Simulation summary

At the DFT-r2SCAN level, an O atom (neighbours Ga at 1.96 Å (which has 5 O), Zn at 2.04 Å (4 O), Zn at 2.10 Å (5 O), In at 2.17 Å (6 O); 2.57 Å from the defect) at interstitial H (charge 0; as H on metal; nearest metals Zn at 1.7 Å, Zn at 1.8 Å, Ga at 2.9 Å, Zn at 3.4 Å and Zn at 3.5 Å) in amorphous InGaZnO4 (cooled at 3 K/ps) (remark: a learned potential made the glass; this form is never the stable one in HSE06) shows a ¹⁷O Fermi contact term of -12.4 MHz, a ¹⁷O hyperfine principal value (smallest in magnitude) of -1.5 MHz, a principal ¹⁷O HFCC (middle in magnitude) of -1.7 MHz and a principal ¹⁷O hyperfine coupling constant of largest magnitude of -34.1 MHz.